Calculated properties

According to DFT (PBE), the (110) surface plane of IrCuAl₂ (space group Cmme) (thickness t = 4.3 Å) has a work function of 4.68 eV.

At the DFT (PBE) level, the (010) surface plane of ZrTiSi₄ (space group Amm2) (thickness t = 7.2 Å) shows a work function of 4.40 eV.

According to DFT (LDA), the (001) surface of CoAs (space group Pnma) (5.9 Å film) has a work function of 4.99 eV.

At the DFT (PBEsol) level, the (100) surface plane of CoPtGeSi (space group Pmn2₁) (thickness t = 5.2 Å) shows a work function of 4.81 eV.

According to DFT (PBE), the (010) surface plane of CaZrSi₂ (space group Amm2) (thickness t = 8.2 Å) has a work function of 3.62 eV.

At the PBE+D3 level, a Cl dopant on a Se site (next to 1 Bi and 2 Sb) in a sheet of BiSbSe₂Te (1 of 8 replaced) (remark: doubtful) shows a work function of 4.57 eV.

At the RPBE level, the (0001) surface plane of D019 NbCo₃ (thickness t = 8.3 Å) shows a work function of 4.81 eV.

At the DFT (PBEsol) level, the (001) surface plane of Ta₂VC₃ (space group Immm) (thickness t = 13.8 Å) shows a work function of 4.13 eV.

At the DFT (PBE) level, the (110) surface plane of Fe₂CoAg (space group Pmmm) (thickness t = 8.6 Å) shows a work function of 4.67 eV.

According to DFT (PBEsol), the (100) surface plane of Sb₂Te₃ (space group Immm) (thickness t = 6.5 Å) has a work function of 4.70 eV. Experiment gives Sb2Te3 (R-3m) a work function of 4.45 eV (bulk material value).

At the DFT (LDA) level, the (001) surface plane of C54 TiSi₂ (thickness t = 8.5 Å) shows a work function of 3.96 eV. When TiSi2 (Fddd) is measured, the work function is 4 eV (approximate mid-value of reported values).

At the revTPSS level, a sheet of C shows a work function of 4.15 eV.

According to DFT (r2SCAN), the (001) surface plane of FePdSi₂ (space group P2₁) (thickness t = 9.3 Å) (remark: doubtful) has a work function of 4.69 eV.

At the PW91 level, a (001) film of HfNi (about 10 Å thick, with Zr for the outermost Hf) shows a work function of 3.96 eV.

According to DFT (LDA), a sheet of MnFeSeTe (space group Pmm2) (1L) (remark: doubtful) has a work function of 4.19 eV.

At the DFT (PBEsol) level, the (100) surface plane of CsZr₂As₂ (space group I4/mmm) (thickness t = 4.5 Å) shows a work function of 3.14 eV.

At the r²SCAN+rVV10 level, the (100) surface plane of MgPb (space group Pmma) (thickness t = 16.0 Å) shows a work function of 3.82 eV.

At the DFT (PBEsol) level, the (001) surface plane of marcasite FeTe₂ (space group Pnnm) (thickness t = 3.8 Å) (remark: doubtful) shows a work function of 4.61 eV.

At the DFT (PBE) level, the (100) surface plane of Ni₂InSb (space group Pmn2₁) (thickness t = 3.8 Å) shows a work function of 4.24 eV.

According to BLYP, the (001) surface plane of FeB-type TiSi (space group Pnma) (thickness t = 10.0 Å) has a work function of 3.75 eV.

At the r²SCAN+rVV10 level, the (001) surface plane of W₂Ag (space group Fmmm) (thickness t = 20.8 Å) shows a work function of 5.92 eV.

According to DFT (PBEsol), the (110) surface plane of HfTiN₂ (space group P4/mmm) (thickness t = 10.9 Å) has a work function of 2.50 eV.

At the DFT (PBE) level, the (110) surface plane of α-Sn (space group Fd3̄m) (d_slab = 14.1 Å, hydrogen termination) shows a work function of 4.53 eV.

At the PW91 level, a (010) film of Ga2AlAsSb2 (about 9 Å thick ({100} on the underlying tetragonal axes), with N for the outermost As) shows a work function of 4.62 eV.

At the DFT (PBE) level, the (110) surface plane of IrCoNiCu (space group Pmm2) (thickness t = 8.5 Å) shows a work function of 5.13 eV.

According to DFT (PBE), the (101) surface plane of Ta₂Si (space group I4/mcm) (thickness t = 7.9 Å) has a work function of 4.04 eV.

At the DFT (LDA) level, the (111) surface plane of L12 ScAl₃ (thickness t = 14.1 Å) shows a work function of 4.50 eV.

At the r²SCAN+D3(BJ) level, the (100) surface plane of umangite (Cu₃Se₂) (thickness t = 6.2 Å) shows a work function of 5.53 eV.

According to rev-vdW-DF2, a sheet of CaSiTe₃ (space group R3m) (2 monolayers) (remark: doubtful) has a work function of 4.99 eV.

According to DFT (PBE), the (110) surface plane of Ti₂CN (space group P4/mmm) (thickness t = 6.4 Å) has a work function of 3.50 eV.

According to DFT (PBEsol), the (100) surface of Be3Ni (space group I4/mmm) (7.8 Å film) has a work function of 4.66 eV.

According to r²SCAN+SOC, the (100) surface plane of W₃GeSi₅ (space group Fmm2) (thickness t = 6.8 Å) has a work function of 4.34 eV.